HSE06+SOC predicts that orthorhombic SrIr2B2 (space group Fddd, no. 70) has a S (undoped, τ ∝ 1/DOS, 300 K) of -1 μV K⁻¹, a S (undoped, τ ∝ 1/DOS, 600 K) of 0 μV K⁻¹ and a S (undoped, τ ∝ 1/DOS, 900 K) of 1 μV K⁻¹. r2SCAN+SOC predicts that tetragonal Sr2Cu2ZnO2S2 (space group I4/mmm, no. 139) has a S (undoped, τ ∝ 1/DOS, 900 K) of -690 μV K⁻¹. r2SCAN+SOC gives LuBiO4 (space group C2/c) (remark: The undoped crystal's own electrons and holes change the coefficient by 10 μV/K or more up to 10¹⁹ per cm³ at 900 K, and the second set's often at heavier doping and lower temperature too. Those values, of which some even have their sign reversed, hang on the gap, and on giving electrons and holes the same relaxation time. r2SCAN usually makes a gap too narrow. HSE06 gives these bands a gap of 2.07 eV) a S (undoped, τ ∝ 1/DOS, 600 K) of -794 μV K⁻¹ and a S (undoped, τ ∝ 1/DOS, 900 K) of -510 μV K⁻¹. r2SCAN+SOC gives monoclinic Bi2Sn4Se7 (space group C2/m, no. 12) (remark: The undoped crystal's own electrons and holes change the coefficient by 10 μV/K or more up to 10²⁰ per cm³ at 300 K, up to 10²⁰ at 600 K and up to 10²¹ at 900 K, and the second set's often at heavier doping and lower temperature too. Those values, of which some even have their sign reversed, hang on the overlap, and on giving electrons and holes the same relaxation time. r2SCAN can close a real gap. HSE06 gives these bands no gap) a S (undoped, τ ∝ 1/DOS, 300 K) of -31 μV K⁻¹, a S (undoped, τ ∝ 1/DOS, 600 K) of -36 μV K⁻¹ and a S (undoped, τ ∝ 1/DOS, 900 K) of -39 μV K⁻¹. HSE06+SOC gives rhombohedral YAg3Se3 (space group R-3, no. 148) a S (undoped, τ ∝ 1/DOS, 900 K) of -831 μV K⁻¹. HSE06+SOC gives tetragonal Hg4BeSe5 (space group I-4, no. 82) a S (undoped, τ ∝ 1/DOS, 300 K) of -821 μV K⁻¹, a S (undoped, τ ∝ 1/DOS, 600 K) of -392 μV K⁻¹ and a S (undoped, τ ∝ 1/DOS, 900 K) of -250 μV K⁻¹. HSE06+SOC predicts that 1T-ZrSe2 (space group P-3m1) has a S (undoped, τ ∝ 1/DOS, 600 K) of 409 μV K⁻¹ and a S (undoped, τ ∝ 1/DOS, 900 K) of 286 μV K⁻¹. HSE06+SOC predicts that B1 InN has a S (undoped, τ ∝ 1/DOS, 600 K) of -672 μV K⁻¹ and a S (undoped, τ ∝ 1/DOS, 900 K) of -413 μV K⁻¹.